Q: What does PBEsol give for CdZnAsI in No. 160 (-1% biaxial strain parallel to (0001))?
A: The theoretical VBM–CBM gap is 0.00 eV.

Q: What does MACE-MPA-0+D3(BJ) (machine-learned potential) give for Al2SeS in P-6m2 (+0.75% biaxial strain in the (0001) plane)?
A: The strain energy is 0.973 meV per atom and the average in-plane stress (σ_xx + σ_yy)/2 (tensile > 0) is 0.890 GPa.

Task: estimate the SevenNet-l3i5 (machine-learned potential) result for Ga2AlP3 in Imm2.
Answer: polycrystalline shear modulus in the Voigt-Reuss-Hill approximation 40.15 GPa and polycrystalline Young's modulus (Hill) 102.9 GPa

Task: estimate the PBE result for Ag2Ca2SbAs in No. 25.
Answer: ρ 5.397 g/cm3, mean nearest-neighbor separation 2.815 angstrom, lattice constant a 4.210 angstrom, lattice parameter b 4.554 angstrom, cell length c 7.905 angstrom and ⟨d_NN⟩ (Ag site, 3-fold coordination) 2.633 angstrom